According to HSE06 hybrid DFT, Mg on Al's site next to Y on Al's site in α-Al2O3 [R-3c] (charge +2, spin 3/2, about C1 symmetry, nucleus: Mg with 5 O at 1.89 to 2.41 Å, part of the defect, 2.52 Å from the atom with the most spin) has a quadrupole coupling eQVzz/h of ²⁵Mg of 16.5 MHz, a field-gradient asymmetry η of 0.36, a net spin on the atom (in its Voronoi cell) of -0.001 electrons, a net s spin on the atom (in its PAW sphere) of -0.002 electrons and a net p spin on the atom (in its PAW sphere) of -0.002 electrons.
According to r²SCAN on HSE06 geometries, a Cu substitutional on Mg in magnesium monoxide (MgO) (charge 0, spin 1/2, about D4h symmetry, nucleus: Mg with 6 O at 2.09 to 2.17 Å, 4.2 Å from the atom with the most spin, mean of 2 alike) has a quadrupole coupling eQVzz/h of ²⁵Mg of 3.93 MHz and a net spin on the atom (in its Voronoi cell) of 0.005 electrons.